Relaxed structures from a DFT study of these cases:
- tetrakis(dimethylamido)hafnium adsorbed on a full inhibitor layer of ethanol (bound by EtOH → C2H5O* + ½ H2; 7.8 per nm²) on bare cubic TaN(100), distorted
- the reaction [C2H5O]* + Hf(NMe2)4 → NMe2* + [C2H5O]Hf(NMe2)3 (Hf(NMe2)4 = tetrakis(dimethylamido)hafnium) at a full inhibitor layer of ethanol (bound by EtOH → C2H5O* + ½ H2; 7.8 per nm²) on bare cubic TaN(100), distorted
- the reaction Hf(NMe2)4 → Hf(NMe2)3* + NMe2* (Hf(NMe2)4 = tetrakis(dimethylamido)hafnium) at a full inhibitor layer of ethanol (bound by EtOH → C2H5O* + ½ H2; 7.8 per nm²) on bare cubic TaN(100), distorted
- the reaction Hf(NMe2)4 → C8H23HfN4* + H* (by C-H scission, on the surface's metal atoms; Hf(NMe2)4 = tetrakis(dimethylamido)hafnium) at a full inhibitor layer of ethanol (bound by EtOH → C2H5O* + ½ H2; 7.8 per nm²) on bare cubic TaN(100), distorted
- tetrakis(dimethylamido)hafnium adsorbed on a full inhibitor layer of ethanol (bound by EtOH → C2H5O* + ½ H2; 7.8 per nm²), less one molecule per cell, on bare cubic TaN(100), distorted
- the reaction Hf(NMe2)4 → C8H23HfN4* + H* (by C-H scission, on the surface's metal atoms; Hf(NMe2)4 = tetrakis(dimethylamido)hafnium) at a full inhibitor layer of ethanol (bound by EtOH → C2H5O* + ½ H2; 7.8 per nm²), less one molecule per cell, on bare cubic TaN(100), distorted
- the reaction Hf(NMe2)4 → Hf(NMe2)3* + NMe2* (Hf(NMe2)4 = tetrakis(dimethylamido)hafnium) at a full inhibitor layer of ethanol (bound by EtOH → C2H5O* + ½ H2; 7.8 per nm²), less one molecule per cell, on bare cubic TaN(100), distorted
- the reaction [C2H5O]* + Hf(NMe2)4 → NMe2* + [C2H5O]Hf(NMe2)3 (Hf(NMe2)4 = tetrakis(dimethylamido)hafnium) at a full inhibitor layer of ethanol (bound by EtOH → C2H5O* + ½ H2; 7.8 per nm²), less one molecule per cell, on bare cubic TaN(100), distorted

They can include metastable forms and reference structures, such as a clean host or a free molecule. Learned potentials proposed many of the starting structures, and made any amorphous part.

A slab (C30H79HfN52O11Ta48), relaxed in r2SCAN+rVV10 with the first 32 atoms held:
221
Lattice="12.4087 0 0 0 12.4087 0 0 0 30" pbc="T T F"
N 0 0 6
N 3.102 0 6
N 6.204 0 6
N 9.306 0 6
Ta 1.551 1.551 6
Ta 4.653 1.551 6
Ta 7.755 1.551 6
Ta 10.858 1.551 6
N 0 3.102 6
N 3.102 3.102 6
N 6.204 3.102 6
N 9.306 3.102 6
Ta 1.551 4.653 6
Ta 4.653 4.653 6
Ta 7.755 4.653 6
Ta 10.858 4.653 6
N 0 6.204 6
N 3.102 6.204 6
N 6.204 6.204 6
N 9.306 6.204 6
Ta 1.551 7.755 6
Ta 4.653 7.755 6
Ta 7.755 7.755 6
Ta 10.858 7.755 6
N 0 9.306 6
N 3.102 9.306 6
N 6.204 9.306 6
N 9.306 9.306 6
Ta 1.551 10.858 6
Ta 4.653 10.858 6
Ta 7.755 10.858 6
Ta 10.858 10.858 6
N 1.541 4.475 8.037
N 7.722 4.467 8.012
N 4.682 11.065 8.048
Ta 0.194 0.036 8.116
Ta 2.936 0.049 8.147
N 4.693 1.366 8.117
N 10.84 1.417 8.129
N 1.534 1.762 8.107
N 7.724 1.773 8.074
Ta 3.29 3.08 8.133
Ta 5.98 3.129 8.113
Ta 12.19 3.113 8.098
N 10.872 4.835 8.141
Ta 6.366 6.208 8.131
Ta 9.141 6.167 8.146
N 4.637 7.584 8.074
N 10.849 7.596 8.085
N 1.588 7.97 8.105
Ta 3.285 9.333 8.137
Ta 9.492 9.328 8.145
N 7.784 10.678 8.114
N 10.855 11.078 8.053
Ta 6.417 12.406 8.134
Ta 9.128 0.042 8.163
N 4.618 4.837 8.188
Ta 0.157 6.249 8.174
Ta 2.922 6.219 8.168
N 7.788 7.913 8.165
Ta 6.074 9.289 8.239
N 1.578 10.729 8.175
Ta 9.432 3.165 8.318
Ta 12.291 9.322 8.255
Ta 1.523 4.769 10.12
Ta 4.71 10.801 10.142
Ta 10.899 10.776 10.147
Ta 7.846 1.544 10.155
N 12.403 0.025 10.298
N 6.202 0.058 10.335
Ta 1.646 1.567 10.332
N 0.009 3.126 10.276
N 6.212 3.118 10.303
Ta 7.782 4.659 10.293
N 6.18 6.185 10.333
N 9.32 6.264 10.338
N 3.1 9.328 10.339
Ta 4.599 1.609 10.372
Ta 10.776 1.617 10.388
N 3.039 3.193 10.354
N 12.36 6.168 10.409
N 3.122 6.256 10.36
Ta 1.516 7.79 10.433
Ta 4.743 7.815 10.383
Ta 10.972 7.788 10.407
N 9.304 9.298 10.355
Ta 7.745 10.866 10.389
N 3.154 12.356 10.358
N 9.358 12.362 10.373
Ta 4.599 4.62 10.476
Ta 10.755 4.564 10.5
Ta 7.711 7.79 10.493
N 0.038 9.369 10.549
N 6.247 9.364 10.507
Ta 1.532 10.86 10.47
N 9.194 3.086 10.627
H 7.7 4.725 12.059
O 4.674 1.536 12.303
O 10.867 1.493 12.327
O 1.577 1.72 12.263
O 4.617 4.658 12.344
O 10.843 7.913 12.346
O 4.637 7.961 12.313
O 7.769 11.028 12.322
H 1.543 3.781 12.394
O 10.845 4.647 12.394
O 1.545 7.628 12.35
O 7.729 7.712 12.369
O 1.675 10.979 12.359
H 11.025 9.935 12.642
H 4.36 9.98 12.592
H 5.138 11.992 12.738
H 2.161 5.726 12.793
H 8.833 0.3 12.872
H 12.393 0.258 12.896
H 10.775 11.938 12.908
H 3.453 0.061 13.026
H 7.075 0.447 12.955
C 1.305 2.877 12.998
H 0.408 6.043 12.972
H 5.962 9.346 13.047
H 9.429 9.268 12.969
C 4.491 0.399 13.112
C 11.345 0.451 13.131
C 1.41 6.463 13.131
C 4.889 9.117 13.06
C 10.499 9.055 13.074
C 7.915 12.166 13.135
H 0.23 2.937 13.197
H 5.672 6.103 13.303
H 9.139 4.551 13.508
C 5.071 5.226 13.547
H 7.711 6.005 13.47
H 9.233 6.882 13.452
C 8.149 7.004 13.513
H 10.17 3.126 13.583
C 10.179 4.218 13.564
C 1.195 10.518 13.597
H 0.109 10.617 13.607
H 1.423 9.452 13.675
H 6.687 3.826 13.788
H 3.198 2.944 13.969
H 4.193 5.576 14.103
C 2.145 2.946 14.25
C 5.854 4.226 14.37
C 10.883 8.931 14.536
H 3.288 8.973 14.499
C 4.374 8.989 14.478
C 4.857 0.677 14.558
C 11.183 0.779 14.602
H 5.842 1.143 14.617
C 1.632 6.726 14.608
H 11.947 8.74 14.639
C 7.948 11.75 14.593
H 1.553 12.372 14.632
H 5.222 3.397 14.685
H 10.961 5.871 14.707
H 10.141 1.004 14.839
H 1.929 3.858 14.808
C 10.868 4.786 14.788
H 2.667 6.99 14.815
C 7.73 7.715 14.78
H 8.048 8.759 14.766
H 7.067 11.149 14.826
H 8.836 11.146 14.793
H 2.846 11.185 14.828
C 1.768 11.309 14.753
H 11.792 1.644 14.878
H 1.944 2.089 14.899
H 11.873 4.371 14.901
H 6.649 7.691 14.903
H 4.734 8.064 14.932
H 4.13 1.338 15.028
H 0.99 7.533 14.961
H 10.339 8.113 15.009
H 4.728 9.825 15.086
H 10.643 9.854 15.073
H 4.887 12.155 15.129
H 1.38 5.836 15.185
H 11.506 12.337 15.207
H 7.962 0.214 15.253
H 6.246 4.728 15.261
H 8.183 7.221 15.646
H 10.297 4.549 15.691
H 1.319 10.962 15.689
H 7.993 3.304 16.042
H 5.72 2.109 16.698
H 9.452 2.331 16.699
C 8.399 2.577 16.738
H 6.122 10.578 16.817
H 8.398 9.581 16.908
H 10.139 12.298 17.162
H 11.476 0.957 17.593
N 7.615 1.96 17.627
C 6.215 2.374 17.636
H 6.137 3.459 17.767
C 6.222 10.823 17.883
C 10.865 0.119 17.956
C 8.404 9.823 17.979
H 11.518 11.648 18.051
H 5.643 11.737 18.063
H 9.44 9.975 18.289
N 7.61 11.002 18.262
H 5.685 1.891 18.46
H 8.019 8.944 18.515
H 5.746 10.013 18.455
Hf 8.19 0.397 18.954
N 10.184 0.433 19.2
H 11.731 1.597 20.042
C 11.09 0.736 20.281
H 11.753 12.296 20.5
N 7.214 0.746 20.685
H 8.234 2.591 20.656
H 6.054 11.441 20.97
H 10.532 0.969 21.19
C 7.501 2.045 21.266
H 6.601 2.674 21.327
C 6.241 12.405 21.444
H 5.284 0.534 21.519
H 7.919 1.959 22.279
H 6.587 12.217 22.471

A slab (C22H55N48O11Ta48), relaxed in r2SCAN+rVV10 with the first 32 atoms held:
184
Lattice="12.4087 0 0 0 12.4087 0 0 0 22.5" pbc="T T F"
N 0 0 6
N 3.102 0 6
N 6.204 0 6
N 9.306 0 6
Ta 1.551 1.551 6
Ta 4.653 1.551 6
Ta 7.755 1.551 6
Ta 10.858 1.551 6
N 0 3.102 6
N 3.102 3.102 6
N 6.204 3.102 6
N 9.306 3.102 6
Ta 1.551 4.653 6
Ta 4.653 4.653 6
Ta 7.755 4.653 6
Ta 10.858 4.653 6
N 0 6.204 6
N 3.102 6.204 6
N 6.204 6.204 6
N 9.306 6.204 6
Ta 1.551 7.755 6
Ta 4.653 7.755 6
Ta 7.755 7.755 6
Ta 10.858 7.755 6
N 0 9.306 6
N 3.102 9.306 6
N 6.204 9.306 6
N 9.306 9.306 6
Ta 1.551 10.858 6
Ta 4.653 10.858 6
Ta 7.755 10.858 6
Ta 10.858 10.858 6
N 1.549 4.46 8.036
Ta 0.211 0.018 8.11
Ta 2.945 0.029 8.144
N 4.693 1.35 8.121
N 10.869 1.399 8.143
N 1.554 1.743 8.105
N 7.726 1.764 8.082
Ta 3.298 3.076 8.132
Ta 5.972 3.103 8.119
Ta 12.208 3.095 8.104
N 7.71 4.459 8.078
N 10.89 4.813 8.138
Ta 6.376 6.224 8.13
Ta 9.162 6.167 8.149
N 4.651 7.578 8.081
N 10.866 7.581 8.085
N 7.817 7.925 8.117
N 1.61 7.954 8.102
Ta 3.302 9.322 8.129
Ta 9.516 9.316 8.13
N 7.809 10.681 8.13
N 4.701 11.053 8.052
N 10.868 11.068 8.058
Ta 6.433 12.404 8.126
Ta 9.147 0.046 8.152
N 4.651 4.831 8.172
Ta 0.174 6.234 8.166
Ta 2.938 6.199 8.173
N 1.595 10.711 8.185
Ta 9.455 3.123 8.304
Ta 6.098 9.281 8.251
Ta 12.312 9.31 8.259
Ta 1.557 4.752 10.122
Ta 4.726 10.778 10.143
Ta 10.927 10.762 10.145
Ta 7.865 1.567 10.164
Ta 7.851 4.639 10.158
N 0.009 0.004 10.295
N 6.231 0.04 10.318
Ta 1.661 1.549 10.34
N 0.032 3.1 10.283
N 6.237 3.109 10.326
N 9.339 6.231 10.346
N 3.13 9.304 10.34
N 9.334 9.294 10.341
N 3.168 12.333 10.348
Ta 4.615 1.587 10.379
Ta 10.789 1.607 10.409
N 3.051 3.162 10.358
N 6.228 6.134 10.353
N 12.382 6.145 10.396
N 3.151 6.246 10.352
Ta 1.545 7.772 10.426
Ta 4.783 7.793 10.408
Ta 7.734 7.785 10.417
Ta 11.006 7.774 10.407
Ta 7.746 10.837 10.405
N 9.359 12.35 10.353
Ta 10.773 4.532 10.503
Ta 4.617 4.59 10.456
N 6.259 9.347 10.529
Ta 1.536 10.833 10.487
N 0.054 9.345 10.562
N 9.181 3.094 10.724
O 10.889 1.431 12.337
O 4.7 1.478 12.304
O 1.603 1.663 12.265
O 4.595 4.613 12.329
O 1.575 7.593 12.337
O 7.757 7.694 12.323
O 4.685 7.899 12.333
O 10.862 7.86 12.332
O 7.788 10.989 12.32
H 1.579 3.717 12.443
O 10.875 4.63 12.404
O 1.685 10.938 12.368
H 2.055 5.632 12.68
H 4.404 9.899 12.705
H 11.012 9.866 12.731
H 5.138 11.919 12.693
H 0.009 0.213 12.941
H 8.864 0.231 12.921
H 7.735 5.748 12.942
H 10.804 11.884 12.942
H 3.463 0.007 13.007
H 7.109 0.375 13.037
C 1.346 2.807 13.032
H 0.362 6.098 13.025
C 4.505 0.326 13.095
C 1.406 6.424 13.103
H 9.281 6.591 13.108
C 4.967 9.033 13.118
C 10.519 8.956 13.131
H 9.44 9.142 13.065
H 6.035 9.268 13.054
C 11.367 0.401 13.165
H 0.274 2.861 13.245
H 6.905 3.708 13.195
C 8.2 6.709 13.22
C 7.951 12.089 13.182
H 5.66 5.963 13.397
H 10.265 3.041 13.536
H 9.181 4.424 13.545
C 5.198 4.984 13.542
C 10.236 4.13 13.561
H 1.496 9.371 13.648
C 1.243 10.432 13.608
H 0.155 10.511 13.642
H 3.248 2.855 13.999
C 6.19 3.933 13.992
H 5.676 3.006 14.231
C 2.195 2.838 14.28
H 4.407 5.1 14.293
C 4.882 0.547 14.548
C 11.188 0.749 14.631
H 5.892 0.943 14.641
C 1.805 6.624 14.55
H 2.88 6.753 14.645
C 7.838 7.067 14.647
H 12.015 8.523 14.616
C 10.951 8.745 14.567
C 4.541 8.849 14.559
C 8.008 11.604 14.616
H 3.459 8.813 14.654
H 1.609 12.259 14.689
C 10.909 4.669 14.806
H 10.931 5.76 14.795
H 6.763 7.026 14.812
H 7.127 11.001 14.843
H 8.894 10.985 14.769
H 2.914 11.073 14.818
C 1.834 11.195 14.771
H 10.15 1 14.852
H 11.812 1.601 14.908
H 2.005 1.96 14.9
H 1.973 3.727 14.872
H 6.741 4.279 14.87
H 11.939 4.312 14.875
H 8.173 8.081 14.874
H 4.194 1.234 15.039
H 1.312 7.5 14.974
H 4.951 7.922 14.963
H 10.407 7.912 15.012
H 1.501 5.761 15.144
H 4.849 12.007 15.086
H 10.752 9.638 15.166
H 4.919 9.674 15.168
H 8.046 0.032 15.317
H 8.321 6.378 15.344
H 11.477 12.309 15.256
H 10.373 4.335 15.698
H 1.409 10.818 15.705

A slab (C30H79HfN52O11Ta48, net moment 1.1 μB), relaxed in r2SCAN+rVV10 with the first 32 atoms held:
221
Lattice="12.4087 0 0 0 12.4087 0 0 0 30" pbc="T T F"
N 0 0 6
N 3.102 0 6
N 6.204 0 6
N 9.306 0 6
Ta 1.551 1.551 6
Ta 4.653 1.551 6
Ta 7.755 1.551 6
Ta 10.858 1.551 6
N 0 3.102 6
N 3.102 3.102 6
N 6.204 3.102 6
N 9.306 3.102 6
Ta 1.551 4.653 6
Ta 4.653 4.653 6
Ta 7.755 4.653 6
Ta 10.858 4.653 6
N 0 6.204 6
N 3.102 6.204 6
N 6.204 6.204 6
N 9.306 6.204 6
Ta 1.551 7.755 6
Ta 4.653 7.755 6
Ta 7.755 7.755 6
Ta 10.858 7.755 6
N 0 9.306 6
N 3.102 9.306 6
N 6.204 9.306 6
N 9.306 9.306 6
Ta 1.551 10.858 6
Ta 4.653 10.858 6
Ta 7.755 10.858 6
Ta 10.858 10.858 6
N 7.726 4.468 8.012
Ta 0.2 0.031 8.112
Ta 2.938 0.049 8.143
N 4.695 1.368 8.115
N 10.848 1.418 8.129
N 1.536 1.761 8.105
N 7.723 1.769 8.095
Ta 3.293 3.084 8.13
Ta 5.985 3.128 8.113
Ta 12.195 3.117 8.098
N 1.542 4.474 8.056
N 10.876 4.835 8.139
Ta 6.371 6.209 8.127
Ta 9.147 6.167 8.143
N 4.644 7.583 8.072
N 10.857 7.597 8.082
N 1.596 7.968 8.101
Ta 3.292 9.33 8.134
Ta 9.497 9.328 8.144
N 7.791 10.677 8.115
N 4.68 11.063 8.066
N 10.859 11.078 8.066
Ta 6.419 12.403 8.137
Ta 9.132 0.043 8.163
N 4.629 4.838 8.199
Ta 0.164 6.249 8.172
Ta 2.93 6.215 8.171
N 7.793 7.913 8.168
Ta 6.078 9.291 8.241
N 1.587 10.727 8.181
Ta 9.434 3.163 8.314
Ta 12.295 9.323 8.253
Ta 1.536 4.765 10.126
Ta 4.726 10.812 10.147
Ta 10.907 10.785 10.149
Ta 7.851 1.548 10.166
N 0.005 0.027 10.298
N 6.207 0.062 10.346
Ta 1.651 1.568 10.333
N 0.016 3.125 10.277
N 6.217 3.125 10.308
Ta 7.792 4.662 10.292
N 6.194 6.192 10.325
N 9.328 6.267 10.333
N 3.111 9.336 10.336
Ta 4.609 1.613 10.378
Ta 10.785 1.621 10.391
N 3.05 3.194 10.36
N 12.372 6.166 10.406
N 3.13 6.258 10.363
Ta 1.526 7.79 10.432
Ta 4.754 7.817 10.384
Ta 10.985 7.789 10.404
N 9.314 9.302 10.353
Ta 7.755 10.871 10.397
N 3.158 12.36 10.355
N 9.366 12.367 10.375
Ta 4.603 4.622 10.487
Ta 10.763 4.562 10.502
Ta 7.723 7.795 10.501
N 0.046 9.37 10.545
N 6.258 9.367 10.508
Ta 1.538 10.857 10.483
N 9.201 3.086 10.63
H 7.712 4.736 12.057
O 4.678 1.537 12.304
O 10.881 1.49 12.325
O 1.585 1.72 12.26
O 4.635 4.674 12.349
O 1.552 7.63 12.348
O 10.851 7.911 12.34
O 4.646 7.961 12.311
O 7.783 11.029 12.325
H 1.544 3.781 12.401
O 10.85 4.647 12.392
O 7.742 7.711 12.372
O 1.676 10.972 12.366
H 11.046 9.93 12.647
H 4.376 9.978 12.603
H 5.143 11.995 12.742
H 2.164 5.727 12.79
H 8.84 0.301 12.886
H 12.403 0.256 12.905
H 10.783 11.938 12.914
H 3.46 0.065 13.034
H 7.082 0.441 12.968
C 1.311 2.875 13.002
H 0.413 6.048 12.972
H 9.446 9.27 12.97
C 4.498 0.402 13.118
C 11.354 0.45 13.138
C 1.415 6.465 13.131
C 4.902 9.112 13.068
C 10.515 9.052 13.076
H 5.975 9.338 13.056
C 7.925 12.163 13.148
H 0.236 2.93 13.203
H 5.667 6.114 13.336
H 9.147 4.551 13.511
H 7.713 6.009 13.481
H 9.241 6.877 13.459
C 8.158 7.005 13.522
H 10.176 3.125 13.58
C 10.186 4.217 13.565
C 5.075 5.226 13.566
C 1.205 10.517 13.612
H 0.12 10.617 13.627
H 1.435 9.452 13.69
H 6.7 3.836 13.796
H 3.205 2.942 13.973
H 4.189 5.56 14.119
C 2.153 2.941 14.253
C 5.862 4.223 14.379
C 10.895 8.919 14.537
H 3.299 8.968 14.506
C 4.386 8.976 14.485
C 4.868 0.68 14.563
C 11.187 0.784 14.606
H 5.852 1.147 14.624
C 1.64 6.726 14.607
H 11.959 8.727 14.641
C 7.957 11.742 14.603
H 1.57 12.373 14.639
H 5.237 3.386 14.683
H 10.965 5.866 14.715
H 10.146 1.01 14.842
H 1.935 3.851 14.814
C 10.877 4.78 14.789
H 2.675 6.989 14.814
C 7.744 7.722 14.787
H 8.07 8.763 14.774
H 7.078 11.136 14.833
H 8.846 11.14 14.803
H 2.865 11.187 14.831
C 1.787 11.311 14.761
H 11.796 1.648 14.882
H 1.954 2.083 14.9
H 11.883 4.368 14.897
H 6.662 7.708 14.91
H 4.739 8.045 14.932
H 4.141 1.337 15.037
H 0.999 7.532 14.965
H 10.35 8.1 15.005
H 4.746 9.805 15.099
H 10.655 9.839 15.079
H 4.902 12.157 15.131
H 1.388 5.834 15.183
H 11.507 12.343 15.215
H 7.966 0.202 15.267
H 6.248 4.716 15.277
H 10.308 4.534 15.691
H 8.19 7.225 15.652
H 1.343 10.966 15.7
H 8.003 3.28 16.066
H 5.722 2.16 16.75
H 9.463 2.311 16.728
C 8.411 2.559 16.764
H 6.114 10.592 16.814
H 8.37 9.563 16.971
H 10.126 12.279 17.175
H 11.478 0.919 17.613
N 7.616 1.945 17.68
C 6.228 2.392 17.692
H 6.169 3.476 17.849
C 6.191 10.843 17.882
C 10.856 0.086 17.97
C 8.352 9.813 18.041
H 5.622 11.767 18.041
H 11.501 11.606 18.056
N 7.57 11.004 18.297
H 5.687 10.044 18.445
H 9.382 9.95 18.376
H 5.682 1.906 18.505
H 7.941 8.941 18.571
Hf 8.181 0.398 18.984
N 10.182 0.395 19.216
H 11.747 1.528 20.068
C 11.094 0.674 20.298
H 11.746 12.222 20.508
N 7.227 0.744 20.731
H 8.205 2.61 20.691
H 6.097 11.42 21.027
H 10.541 0.905 21.21
C 7.487 2.051 21.305
H 6.574 2.661 21.37
C 6.27 12.39 21.497
H 5.304 0.502 21.574
H 7.911 1.978 22.317
H 6.622 12.21 22.523
